| Formula | Symmetry | Case | Theory | Remark | Result |
|---|---|---|---|---|---|
| amorphous Si3N4 with 4.3 NH2 and 4.3 NH per nm² | - | reaction N-H* + MoCl5 → N-MoCl4* + HCl, 1.16 nm² cell | HSE06-D3(BJ)//r²SCAN+rVV10 | r2SCAN+rVV10 missed its lab check on barriers; includes a surface proton's move; its edge-sharing tetrahedra may be unusually reactive; one patch of a glass that a learned potential made; the slab has a lower form | activation barrier (from the adsorbed state) 1.56 eV |
| encounter complex in the gas-phase addition reaction of MoO2I2 with CH3OH yielding Mo(OHCH2O)(OH)I2 | - | multiplicity = 1 | r²SCAN-D4//ωB97X-D3(BJ) | not checked against measurements | enthalpy at 298 K relative to the separated reactants -32.1 kJ/mol |
| an O vacancy near the interface of amorphous Al2O3 on amorphous InGaZn4O7 | - | 1.0 Å into the amorphous InGaZn4O7 from interface 1, at a site bonded to 1 Al + 2 Ga + 1 Zn | r2SCAN | one site in one model; one charge is only metastable; the glass itself may hold the carrier; not converged with the cell's size; a lower structure may be missing; the same calculation in HSE06 missed its lab check | transition level above valence band of amorphous InGaZn4O7 (+2/+1) 2.24 eV; transition level above valence band of amorphous InGaZn4O7 (+2/0) 1.68 eV |
| Al | Fm-3m, No. 225 | substitutional Be | PBEsol | this method missed its lab check | isotropic principal value of the elastic dipole (positive if it expands the crystal) -3.8 eV |
| Al3Sc | Pm-3m, No. 221 | vacancy-assisted Ge migration, substitutional on the Al site, paired with V_Al | r2SCAN | - | Bader charge of Ge (in the lowest state) -1.42 e; magnetic moment of Ge (in the lowest state) 0.0 μB; relaxation volume (in the lowest state) -2.4 Å³; shortest Ge-Sc distance (in the lowest state) 2.81 Å; shortest Ge-Al distance (in the lowest state) 2.88 Å |
| aqueous cleavage of the Si-Si bond of SiH-Si across the dimer of a nine-atom cage cut from Si(100) and capped with H (a cluster model of silicon) by F⁻ | - | 3 additional explicit H₂O, etchant at 1 mol L⁻¹, alternative pathway (associative) rather than the lowest found | LC-ωPBE-D3(BJ)/SMD//B3LYP-D4 | this method missed its lab check; rough, as a constrained structure stands in for a saddle | Gibbs energy barrier at 25 °C (largest rise from the reactants or any minimum reached first) 101.5 kJ/mol |
| an isolated pair of neutral Ne and Rb atoms | - | lowest electronic state found | scalar-relativistic r²SCAN | - | highest occupied orbital energy (1.8 Å apart) -2.35 eV; highest occupied orbital energy (2 Å apart) -2.35 eV; highest occupied orbital energy (2.2 Å apart) -2.36 eV; highest occupied orbital energy (2.4 Å apart) -2.37 eV; highest occupied orbital energy (2.6 Å apart) -2.38 eV; highest occupied orbital energy (2.8 Å apart) -2.40 eV |
| gas-phase reaction cymene → cyclo[C(CH3)CHCHC(CHCH3)CHCH] + CH3 | - | cymene: p-cymene | a collision-limit estimate on CCSD(T)//PBE0-D3(BJ) with Lindemann falloff | not checked against measurements | log10 of an upper bound on the rate constant in s⁻¹ (300 °C, in 100 Pa of N2) -10.0 |